DFT results

crystal	space group	system	theory	remark	surface energy [J m-2]
Fe2Co3Ge (01-12) surface	P-3m1, no. 164	-	DFT (r2SCAN)	-	2.19
Ca2NiPd2	Immm	(001) surface, no spin	DFT (r2SCAN)	-	0.90
Sr2Rh4PtB4 (011) surface	Fmmm, no. 69	-	DFT (r2SCAN)	-	1.67
Bi6MoO12	P21	(101) surface	DFT (r2SCAN)	-	0.34
LaZnGe2 (11-2) surface	P2_1/m, no. 11	-	DFT (r2SCAN)	-	0.67
Li2BaMg(PO4)2 (0001) surface	P-3, no. 147	-	DFT (r2SCAN)	-	0.71
NbMo4 (12-35) surface	R-3m, no. 166	-	DFT (r2SCAN)	-	3.06
SrPt2Cd4 (221) surface	P4_2/mnm, no. 136	-	r2SCAN+rVV10	-	1.09
Y12Ni6Pb (321) surface	Im-3, no. 204	-	DFT (r2SCAN)	-	1.18
FeCoSi (010) surface	C2/m, no. 12	-	DFT (r2SCAN)	-	2.09
Zr6RhBi2 (21-30) surface	P-62m, no. 189	-	DFT (r2SCAN)	-	1.45
half-Heusler MgCuSb (100) surface	-	-	DFT (r2SCAN)	-	0.89
Dy5AuTl4 (111) surface	P4/mmm, no. 123	-	DFT (r2SCAN)	-	0.95
LaTe2	Pma2	(111) surface	r2SCAN+rVV10	-	0.62
Ni5GeO4(BO3)2	Pmc21	(100) surface	r2SCAN+U	-	1.15
NaGeSbTe3 (10-13) surface	P3m1, no. 156	-	DFT (r2SCAN)	-	0.24
NaBa2O	Cmme	(001) surface	DFT (r2SCAN)	-	0.23
Pt3Se4 (0001) surface	R-3m, no. 166	-	r2SCAN+rVV10	-	0.30
MgNi2F6 (2-1-12) surface	P-31m, no. 162	-	r2SCAN+U	-	0.79
CuIn5Te8 (001) surface	C2, no. 5	-	r2SCAN+rVV10	-	0.47
Mg2CoAl8 (001) surface	P4/mmm, no. 123	without spin polarization	DFT (r2SCAN)	-	0.96
Zr3Nb2Ge3 (11-22) surface	P6_3/mcm, no. 193	-	DFT (r2SCAN)	-	2.01
Sr3BiN	Pm-3m	(100) surface	r2SCAN+rVV10	may be polar	0.92
AgGaTeSe (010) surface	Cc, no. 9	-	r2SCAN+rVV10	-	0.41